Calculated properties

Cu (space group Fm-3m), Al-Cl pair (Al on Cu's site and Cl on Cu's site), 108-site supercell, 3.77 Å apart, on lattice sites 3.57 Å apart, sharing 4 host neighbours | r²SCAN | V_rel(pair) − ΣV_rel(isolated defects) 0.3 Å³ | max. displacement of a matrix atom 0.11 Å | Bader charge on Al 1.73 e | shortest aluminum-copper distance 2.54 Å | distance of the aluminum atom from its nominal lattice position 0.01 Å | Bader charge on Cl -0.61 e
interstitial Na atom in OSG (SiCOH) with two methyl groups per three Si atoms, charge 0, mean over cells' lowest sites | r2SCAN+rVV10 on r2SCAN geometries (remark: not checked against measurements; the glass is a bond-switching model; charge or spin leaves the guest in some cells) | solution energy with bulk sodium as the reference state 0.79 eV | dissolution energy with respect to a free Na atom -0.34 eV
titanium–xenon neutral-atom pair in isolation, lowest electronic state found, positive if the Xe end is positive | scalar-relativistic r2SCAN | dipole moment at a separation of 0.6 Å -5.40 D | dipole moment at a separation of 0.7 Å -3.63 D | dipole moment at a separation of 0.8 Å -2.10 D | dipole moment at a separation of 0.9 Å -0.93 D | dipole moment at a separation of 1 Å 0.27 D | dipole moment at a separation of 1.1 Å 1.10 D
the gas-phase dissociative ionization e⁻ + SbMe2(iPr) → SbMe2⁺ + iPr + 2 e⁻ | B2GP-PLYP-D3(BJ)//ωB97X-D3(BJ) (remark: not checked against measurements) | minimum energy thermochemically required for the reaction at 0 K 9.69 eV
amorphous SiO₂ surface bearing 4.1 OH groups per nm², reaction O-H* + Ru(PhEt)(Et-chd) → O-Ru(Et-chd)(PhEt·H)* (Ru(PhEt)(Et-chd) = (1-ethyl-1,4-cyclohexadiene)(ethylbenzene)ruthenium), 1.45 nm² cell, gas at 10 Pa | transition-state theory on ωB97M-V//r2SCAN+rVV10 (remark: r2SCAN+rVV10 missed its lab check on sticking probabilities; a lower path may exist; an approximate top, which may be no true saddle; one patch of a glass that a learned potential made; the adsorbed and transition states count from slightly different forms of the surface; the slab has a lower form; with estimated vibrations) | log10(k/s⁻¹) from the adsorbed state at 250 °C -1.2
amorphous InGaZnO₄ cooled from the melt at 270 K/ps, O atom (bonded to 1 In and 2 Ga; 2.65 Å from the defect) at an O vacancy holding two H (charge 0; as two H on metals; the missing O was bonded to 1 In, 1 Ga and 2 Zn; nearest metals Ga at 1.8 Å, Zn at 2.0 Å, In at 2.2 Å, Zn at 2.3 Å and In at 3.6 Å) | r²SCAN (remark: not checked against measurements; a learned potential made the glass; with the core hole its sign may differ) | initial-state O 1s core-level shift (CLS) from the mean O binding energy in the defect-free film 0.46 eV | O 1s BE shift (initial state only, same atom, defective minus pristine) 0.05 eV
unimolecular decomposition of CCl₃I(g) to CCl₃(g) and I(g) | B2GP-PLYP-D3(BJ)//ωB97X-D3(BJ) (remark: not checked against measurements) | dissociation energy at 0 K 1.61 eV
Si(100)-(2×1), with one H on each dimer atom, band of the scissor of CH2 bonded to two C (mixed with the antisymmetric deformation of CH3 bonded to C; one mode per cell) at the reacting site after the step Si-H* + Si(nPr)Cl3 → Si-Si(nPr)Cl2* + HCl, 1.2 nm² cell | rev-vdW-DF2 (remark: not checked against measurements; the product may have lower forms) | IR intensity per cell with the field normal to the surface 0.0 km/mol
diffusion of the Al self-interstitial along the Σ7 (321)[-111] symmetric tilt grain boundary in CsCl-type NiAl | r²SCAN (remark: not checked against measurements; a path might leave an antisite behind; may depend on the cell's width) | activation energy for migration along [1-45] 1.40 eV
β-Si₃N₄(0001) with 6.0 × 10¹⁴ NH₂/cm² and 6.0 × 10¹⁴ NH/cm², etch step (*N)2(*NH)Sn(NH2) + HF(g) → (*N)2(*NH)SnF + NH3(g) (HF replacing NH2; Sn in place of the reacting Si atom), 1.50 nm² cell | r2SCAN+rVV10 | shift in the out-of-plane dipole per cell relative to the pre-step surface (positive toward vacuum, after reaction and loss of any volatile product) -0.25 e Å
(010) facet of beta-phase Ga₂O₃ hydroxylated to 5.8 terminal and 5.8 bridging OH sites per nm², band of the O-H stretch of hydrogen-bonded OH bonded to two Ga (the 3rd highest in wavenumber of 4 such; 2 modes per cell), 1.4 nm² cell | PBEsol | average bond length for the stretching mode 1.015 Å
cyclo[C(CH₂CH₃)CH₂CH₂CH₂CHCH]_ads → cyclo[C(CH₂CH₃)CH₂CH₂CHCHCH]_ads + H_ads at the ruthenium (10-15) surface | harmonic transition-state theory on optB88-vdW//rev-vdW-DF2 (remark: the same calculation in rev-vdW-DF2 missed its lab check on barriers) | decadic logarithm of the forward rate coefficient in s⁻¹ at 200 °C 10.1 | decadic logarithm of the forward rate coefficient in s⁻¹ at 300 °C 10.8 | decadic logarithm of the forward rate coefficient in s⁻¹ at 400 °C 11.2 | 300 °C reverse rate constant per site at unit coverages, log10(k/s⁻¹) 6.4
mercury–thallium neutral-atom pair in isolation, lowest electronic state found, relative to the separate atoms | scalar-relativistic LDA (remark: not checked against measurements; lacks spin-orbit coupling, which matters here) | interaction potential at an internuclear distance of 1.2 Å 169.7 eV | interaction potential at an internuclear distance of 1.3 Å 112.0 eV | interaction potential at an internuclear distance of 1.4 Å 73.58 eV | interaction potential at an internuclear distance of 1.5 Å 48.34 eV | interaction potential at an internuclear distance of 1.6 Å 31.34 eV | interaction potential at an internuclear distance of 1.8 Å 12.84 eV
F-adsorbed InP(110) (θ = 2.7 F/nm², initially adsorbate-free surface), reaction 1/2 F2(g) → F(surface), 1.47 nm² cell | RPBE//r2SCAN+rVV10 (remark: r2SCAN+rVV10 missed its lab check on metals; a rebuilt layer, which a real surface needn't reach) | integral reaction energy at this coverage, averaged from zero coverage -3.13 eV | coverage-averaged reaction energy, 1.4 nm⁻² → this coverage -3.46 eV
the aqueous cleavage of the Si-H bond of Si(OH)F2-H by HF, 3 further explicit waters, etchant at 1 mol/L, associative path | LC-ωPBE-D3(BJ)/SMD//B3LYP-D4 (remark: this method missed its lab check) | Gibbs free energy of the reactant complex relative to the separated reactants at 25 °C 19.9 kJ/mol | relative Gibbs energy of TS1 (Si-F bond forming and H transfer, 25 °C, separated reactants taken as zero) 33.1 kJ/mol | ΔG(INT) vs. separated reactants (adduct, 25 °C) 16.1 kJ/mol | free-energy change at 25 °C on going from the separated reactants to the second transition state (in which Si–H breaks and 2 H transfers occur) 66.0 kJ/mol | Gibbs free energy change from the separated reactants to the product complex at 25 °C -63.3 kJ/mol
AlCl₃ on GaN(0001) with F:top-Ga = 3:4, coverage 0.95 per nm², intact | r2SCAN+rVV10 (remark: partly dissociated, with a bond stretched by over 18%; the slab has an unscreened polarization field; at best metastable, as a reacted form is lower in r2SCAN+rVV10; a bond of the surface opens) | length of the shortest adsorbate-to-surface Cl-Ga bond 2.27 Å | length of the shortest adsorbate-to-surface Al-F bond 1.73 Å | largest change in aluminum-chlorine bond length on adsorption 0.432 Å